Simulation summary

TaNbO4 (Pmmm) by SevenNet-0 (machine-learned potential) → formation energy -2.55 eV/atom
Mo3Fe3Al2C2 (P-4m2) by MACE-MPA-0 (machine-learned potential) → formation energy -0.01 eV/atom
Pt3NiSiGe3 (Pm) by r²SCAN+rVV10 → formation energy -0.48 eV/atom
GaAlNP (P3m1) by PBEsol+D3 (remark: doubtful: it includes the strain energy of another functional's geometry) → formation energy -0.42 eV/atom
PdPb4 (Ccce) by PET-MAD-S 1.6 (machine-learned potential) → formation energy -0.16 eV/atom
AlB2N2P (Imm2) by DFT-PBEsol → formation energy -0.70 eV/atom
In4Ga2ScAlN8 (C2) by r²SCAN+D3(BJ) → formation energy -0.65 eV/atom
Ca3CoTiO6 (R-3c) by DFT-PBEsol → formation energy -2.69 eV/atom
GaAl3As4 (Amm2) by DFT (r2SCAN) → formation energy -0.59 eV/atom
Ba2YTaO6 (Fm-3m) by MACE-MPA-0+D3(BJ) (machine-learned potential) → formation energy -3.40 eV/atom
CaMg2I6 (C2/m) by MACE-MPA-0+D3(BJ) (machine-learned potential) → formation energy -1.59 eV/atom
SnPtS2Se2 (Pm), atomically thin sheet, 1L by rev-vdW-DF2 (remark: doubtful: it includes the strain energy of another functional's geometry) → formation energy -0.32 eV/atom
ScCu2AlO4 (C2/m) by MACE-MPA-0+D3(BJ) (machine-learned potential) → formation energy -2.32 eV/atom
Ti4CN (I-4m2) by PET-OMAD-S (machine-learned potential) → formation energy -1.09 eV/atom
LaY2S3 (Immm) by revTPSS (remark: doubtful: it includes the strain energy of another functional's geometry) → formation energy -2.17 eV/atom
InAlSe3 (R3c) by DFT-PBEsol → formation energy -0.62 eV/atom